First-principles data

With ωB97M-V/SMD//B3LYP-D4 with no outer waters, we obtain for the aqueous equilibrium [GeF3(OH)(H2O)2] + HF ⇌ [GeF4(H2O)2] + H2O (remark: not checked against measurements, and ωB97M-V/SMD's mean absolute error on binding constants is 8.1 log units) a log10(Keq) at T = 25 °C of 6.3 and a standard molar Gibbs energy of reaction at 25 °C of -36.0 kJ/mol.
Calculations on a Rh atom occupying a Ga lattice site (Rh_Ga) in CuAu-ordered Ga₀.₅Al₀.₅As [P-4m2, no. 115] (ordered alloy, under the most favorable growth conditions for the defect, Δμ_Rh = -1.3 eV and Δμ_Ga = -0.68 eV relative to the elemental phases) with r²SCAN with HSE06 band edges (remark: not checked against measurements) yield a formation energy in the +2 charge state with the Fermi level at the valence band maximum of 2.00 eV, a formation energy in the +1 charge state with the Fermi level at the valence band maximum of 2.17 eV, a formation energy in the 0 charge state with the Fermi level at the valence band maximum of 2.73 eV, a formation energy in the -1 charge state with the Fermi level at the valence band maximum of 3.66 eV, a formation energy in the -2 charge state with the Fermi level at the valence band maximum of 5.46 eV and a defect formation energy E^f for a mid-gap Fermi level of 2.73 eV.
With transition-state theory on RPBE with r²SCAN+rVV10's prefactor, we obtain for a single silver adatom on one pseudomorphic layer of Ag on Ru(0001) (remark: not checked against measurements; the added element's arrangement is assumed; only a scale, as the barrier is under 3 kT) a per-path rate constant for hopping in the lowest-barrier direction at 25 °C of 4.7e+11 s⁻¹, a per-path rate constant for hopping in the lowest-barrier direction at 100 °C of 5.7e+11 s⁻¹, a per-path rate constant for hopping in the lowest-barrier direction at 250 °C of 7e+11 s⁻¹ and a per-path rate constant for hopping in the lowest-barrier direction at 400 °C of 7.9e+11 s⁻¹.
With ωB97M-V/SMD//B3LYP-D4, we obtain for the aqueous cleavage of the Si-O bond of Si(CH=CH2)(OH)2-OSiH3 (a cluster model of a low-k film or a silane's monolayer) by water (3 further explicit waters, in pure water, associative path) (remark: this method missed its lab check; in ωB97M-V/SMD it lies below a neighboring minimum, so is no barrier from that side) a ΔG‡(TS1) relative to separated reactants (Si–O formation + 2 H transfers, 25 °C) of 95.7 kJ/mol and a ΔG(separated reactants → TS2) for Si–O bond cleavage with transfer of hydrogen at 25 °C of 93.7 kJ/mol.
Calculations on H₂O adsorbate on clean α-quartz SiO₂(0001), siloxane-terminated (adsorbed as the whole molecule, 0.70 per square nanometre) with r²SCAN+rVV10 yield a shortest nonbonded H···O distance between adsorbate H and surface O of 2.43 Å and a largest Δr(O–H) upon adsorption of 0.002 Å.
With dielectric-dependent range-separated hybrid r²SCAN, we obtain for a single sulfur vacancy in a freestanding 2H-MoS₂ monolayer at a biaxial tensile strain of 2% (remark: such values missed their lab check) a (0/-) thermodynamic transition level above the valence band edge of 1.72 eV, a (0/-) thermodynamic transition level below the conduction band edge of 0.52 eV and a (0/-1) charge transition level relative to the vacuum level of -4.79 eV.
Calculations on the cell's unreacted Ge-H bonds (14, held in place) around the step H* + H* → H2(g) (with both atoms from the first of two neighbouring top atoms that aren't dimerised (GeH-H and GeH-H); each site atom also has an outer H) on H-covered Ge(001)-2×1 (2.6 nm² cell) with PBEsol Born charges (remark: not checked against measurements; rough, from few k-points) yield a total integrated IR intensity of their stretching bands before the step (out-of-plane polarization) of 341 km/mol.
Calculations on thermal atomic layer deposition of IrSi from sequential Ir(CH₂CHCH₂)(CO)₃ and SiH₃CH₃ pulses on the silicon-terminated IrSi(011) surface (lattice parameters b < a < c) (doses: 10 Pa for 2 s then 100 Pa for 10 s, with 5 s purges) with a mean-field microkinetic model on rev-vdW-DF2 (worse than guessing on published processes) (remark: this model missed its lab check; growth from the precursor alone may be false; the model has no sink for the precursor's carbon, so any that stays limits growth; no growth of IrSi, with solid C favoured; that may be false, as this functional puts deposition too far uphill) yield a net number of Ir atoms deposited per unit area per cycle at 200 °C of 0.027 atoms/nm² and a net number of Si atoms deposited per unit area per cycle at 200 °C of 0.028 atoms/nm².
Calculations on the surface reaction MoHO₂Cl* + H* ⟶ MoO₂Cl* + H₂* on the Mo(110) slab with optB88-vdW//rev-vdW-DF2 (remark: this method puts whole depositions too far uphill) yield a ΔE of reaction with adsorbates at infinite separation of 0.76 eV.
Calculations on B on C's site next to a vacancy of C in 4H-SiC [P63mc] (4H polytype, charge 0, spin 1/2, on the quasi-cubic site of C and the quasi-cubic site of C, about C1 symmetry, nucleus: C with 4 Si at 1.87 to 1.88 Å, 4.87 Å from the atom with the most spin) with PBEsol on HSE06 geometries yield an A_iso(¹³C) of 19.4 MHz, an anisotropic ¹³C HFC A_aniso (A∥ = A_iso + 2A_aniso) of 3.30 MHz and a Voronoi atomic spin population ρ of 0.036 electrons.
Calculations on cleavage along the (111) plane of AlRh [Pm-3m, no. 221] (fracture surfaces ending in Al and Rh layers respectively, originally 0.86 Å apart) with r2SCAN (remark: not checked against measurements) yield a relaxed work of separation W_sep in the 1×1 surface cell (both surfaces combined) of 4.90 J m-2, an unrelaxed cleavage energy (total for both faces) of 5.25 J m-2, a maximum traction under rigid separation of 30.7 GPa, a critical opening δc at peak cohesive stress of 0.6 Å and a rigid W_sep per broken bond of 0.42 eV.
Calculations on Ca-Si co-doped wurtzite GaN with 12.5% Ca and 12.5% Si on the cation sites (no applied stress, one SQS realization with cell contents Ga₃₆Ca₆Si₆N₄₈, uniformly poled (one domain)) with LDA (remark: not checked against measurements) yield a C11 of 300 GPa, a C12 of 132 GPa, a C13 of 107 GPa, a C33 of 323 GPa and a C44 of 79 GPa.
Calculations on an O atom (bonded to 2 Ga and 2 Zn; 2.92 Å from the defect) at an O vacancy (charge 0; the missing O was bonded to 2 Ga and 1 Zn; nearest metals Zn at 1.5 Å, Ga at 1.6 Å, Ga at 2.3 Å, Ga at 2.5 Å and Ga at 3.4 Å) in amorphous InGaZnO_x (In/Ga/Zn molar ratio 2/1/1) with LAK on r²SCAN geometries (remark: such values missed their lab check; a learned potential made the glass; the sign means little, as η is near 1) yield a NQCC C_Q for ¹⁷O of -2.21 MHz.
With rev-vdW-DF2, we obtain for the elementary step NH₂* + * → NH* + H* on tetragonal MoSi₂(112) with Si termination a dTS(N-H), breaking bond of 1.56 Å, an imaginary frequency of the transition state (magnitude, rigid slab) of 1152 1/cm, a net charge on the adsorbate at the saddle point (Bader partitioning) of -1.23 e and a zero-point energy contribution to the forward activation barrier of -0.17 eV.
With r²SCAN+rVV10, we obtain for the reaction H* + H* → H2(g) (recombinative desorption) at the two atoms of one dimer (Si-H and Si-H) on Si(001)-(2×1), otherwise clean, 1 subsurface Ge atom under the site (2.36 nm² supercell) (remark: this method missed its lab check on barriers) an activation energy Ea of 2.48 eV and a reverse activation energy from the adsorbed products of 0.45 eV.
Calculations on a random distribution of niobium vacancies in NbSi₂ [P6₂22, no. 180] (5.8 defects per 100 lattice sites, i.e. 17% of the Nb sublattice) with PBEsol yield an rms displacement u_rms of atoms from their lattice sites of 0.11 Å and a largest principal strain against the perfect crystal at equal volume (in any cell, uncertain by up to 2 points) of 0.6 %.
Calculations on the band of the bend of OH bonded to two Al (the 5th highest in wavenumber of 6 such; one mode per cell) on amorphous Al₂O₃ surface carrying 7.2 × 10¹⁴ OH/cm² (1.1 nm² surface cell) with rev-vdW-DF2 (remark: such values missed their lab check in r2SCAN+rVV10; one small patch, and a learned potential made the glass) yield a harmonic frequency of 858 1/cm.
With PBEsol, we obtain for randomly placed Ge atoms on Si sites in TiSi2 [Fddd] (6.2 per 100 lattice sites, or 9% of the Si sites) a typical Ge–Ge nearest-neighbor distance of 3.18 Å, a typical nearest-neighbor distance from Ge to Ti of 2.56 Å, a typical nearest-neighbor distance from Ge to Si of 2.57 Å, a typical Ti–Ti nearest-neighbor distance of 3.18 Å, a typical nearest-neighbor distance from Ti to Si of 2.53 Å and a typical Si–Si nearest-neighbor distance of 2.51 Å.
With rev-vdW-DF2, we obtain for an ordered monolayer of the phosphonic acid C12H27O3P (R-PO(OH)2 → RPO3H* + ½ H2, R = dodecyl) on (111) face of bare gold (3.92 × 10¹⁴ molecules/cm², 2 per cell) (remark: this kind of calculation missed its lab check; such changes were mostly too negative; without the herringbone reconstruction) a Φ_coated − Φ_uncoated of -1.12 eV.
With ωB97M-V//PBE0-D3(BJ), we obtain for gaseous Cu(dmap)2 (dmap: 1-dimethylamino-2-propoxide) an electronic ground-state spin multiplicity of 2.
With r2SCAN, we obtain for an O atom (bonded to 2 In and 1 Zn; to 3 In and 1 Zn without the defect; 2.75 Å from the defect) at an O vacancy holding one H (charge +1; as H on metal; the missing O was bonded to 2 In, 1 Ga and 1 Zn; nearest metals Ga at 1.8 Å, Zn at 2.2 Å, In at 2.6 Å, In at 2.8 Å and Ga at 3.3 Å) in amorphous InGaZnO₄ quenched at 270 K/ps (remark: such values missed their lab check; a learned potential made the glass) a NQCC C_Q for ¹⁷O of -3.61 MHz and an asymmetry parameter η of the electric field gradient tensor of 0.06.
Calculations on a free-standing 0.4 nm thick (010) film of Ru2Si [Pnma] (2 atomic layers, 300 K, current along [100]) with RPBE on rescaled r²SCAN geometries (remark: not checked against measurements; very sensitive to the Fermi level) yield a ballistic conductance per unit width at E − EF = -0.2 eV of 4.89 G₀/nm, a ballistic conductance per unit width at E − EF = -0.1 eV of 3.66 G₀/nm, a ballistic conductance per unit width at E − EF = +0.1 eV of 4.01 G₀/nm and a ballistic conductance per unit width at E − EF = +0.2 eV of 5.22 G₀/nm.
Calculations on interstitial O in amorphous In-Ga-Zn oxide (In:Ga:Zn = 1:1:2) (at a site where it rests at charge 0 as a peroxide ion, with O bonded to Ga at 1.96 Å, Zn at 2.06 Å, and O bonded to Ga at 1.88 Å, Zn at 1.93 Å, Fermi level at the conduction band minimum, against ½O2) with r2SCAN (remark: a learned potential made the glass; not checked against measurements, and a related check on crystals missed; one site in one model; the holes would rather be in the valence band) yield a defect formation energy, q = 0 of 0.91 eV.
With r2SCAN, we obtain for a freestanding 1.79-nm-thick (100)-oriented thin film of Al [Fm-3m, no. 225] (9 atomic layers thick, [011] transport direction, T = 300 K) (remark: not checked against measurements) a ballistic conductance per unit width at E − EF = -0.2 eV of 29.6 G₀/nm, a ballistic conductance per unit width at E − EF = -0.1 eV of 29.6 G₀/nm, a ballistic conductance per unit width at E − EF = +0.1 eV of 31.4 G₀/nm and a ballistic conductance per unit width at E − EF = +0.2 eV of 32.3 G₀/nm.